Simulation summary

HSE06+D3(BJ) gives ZnCd2S3 (P3m1) a calculated band gap of 2.26 eV.

SCAN gives the (11-20) surface of In2AlP2As (P3m1) (4.1 Å film) (remark: doubtful: it includes the strain energy of another functional's geometry) a surface energy of 0.57 J/m2.

r²SCAN predicts that a substitutional P impurity at the O site in anatase-type ZrO2 (1/20 substitution) has a net spin moment of the cell of 1 μB and a largest spin moment on one atom of 0.402 μB.

CHGNet 0.3.0+D3(BJ) (machine-learned potential) predicts that the alpha-cristobalite SiO2(100) surface (P41212) (5.0 Å slab) has a surface energy of 0.73 J/m2. Measurements on SiO2 (amorphous) find a mean surface energy of 0.26 J/m² (296 K, total surface energy (enthalpy), heat of solution).